Computed values

CdNiSeTe (R3m); PET-OMat-S (machine-learned potential); bulk modulus B0 51 GPa
spinel Mg₂VO₄, spins alternating (001) planes; LAK; maximum atom-resolved spin moment 1.007 μB
ordered Ba₀.₅Sr₀.₅Mg₂As₂ (P-3m1); HSE06@PBE; calculated band gap Eg 1.76 eV
ordered InP₀.₇₅As₀.₂₅ (Cm), +1% biaxial strain in the (010) plane; DFT-PBEsol; strain energy Es 1.968 meV atom⁻¹; average in-plane normal stress (+ tensile, − compressive) 1.217 GPa
YNbO₂S₂ (P-4m2); DFT-HSE06; calculated smallest direct gap 0.844 eV
V₂MoS₆ (P4₂/mnm), at 15 GPa; DFT-r2SCAN; V/N 16.0 A^3/atom
Ga₃B₃N₅As (Cm), +2.4% uniaxial strain along [100]; DFT-PBEsol; V/N 11.2 A^3/atom
IrAg (P-6m2); RPBE; V/N 16.4 A^3/atom
GeSiO4 (Cmmm), +2% uniaxial strain along [010]; DFT-PBEsol; strain energy Es 4.620 meV atom⁻¹; tension-positive uniaxial stress 8.873 GPa
PbAg₄Sb₂ (R-3m); PET-MAD-S 1.6 (machine-learned potential); formation enthalpy 0.01 eV/atom
L10 CoPt (P4/mmm), spins ferromagnetic; AM05 (remark: doubtful: it includes the strain energy of another functional's geometry); formation enthalpy -0.07 eV/atom
MgZn3O4 (P3m1); DFT-PBE; bulk modulus B0 125 GPa